DFT results

At the DFT-r2SCAN level, Ca3CoIn3Sn2 (P-62m) shows a per-atom electron population of the occupied Co(3d) states of 7.9, a barycentre of the filled part of the Co 3d band referenced to the Fermi energy of -1.42 eV, a per-atom electron population of the occupied In(5s) states of 1.3, a barycentre of the filled part of the In 5s band referenced to the Fermi energy of -5.42 eV, a per-atom electron population of the occupied In(5p) states of 2.3 and a barycentre of the filled part of the In 5p band referenced to the Fermi energy of -2.64 eV.
At the r²SCAN+rVV10 level, SrYAuTe3 (Cmcm) shows a per-atom electron population of the occupied Y(4d) states of 1.9, a per-atom electron population of the occupied Au(5d) states of 9.8, a gold 5d band centre (filled states only, valence band top at zero) of -4.41 eV, a per-atom electron population of the occupied Te(5s) states of 1.8, a tellurium 5s band centre (filled states only, valence band top at zero) of -11.34 eV and a per-atom electron population of the occupied Te(5p) states of 4.8.
At the r²SCAN+rVV10 level, C14H14Cl2N2O4 (P2_1) shows a per-atom electron population of the occupied N(2p) states of 3.7, a nitrogen 2p band centre (filled states only, valence band top at zero) of -5.71 eV, a per-atom electron population of the occupied Cl(3p) states of 5.1 and a chlorine 3p band centre (filled states only, valence band top at zero) of -2.75 eV.
At the r²SCAN+U level, BiMoO4 (Cmcm) shows a per-atom electron population of the occupied O(2p) states of 4.9 and a barycentre of the filled part of the O 2p band referenced to the Fermi energy of -4.65 eV.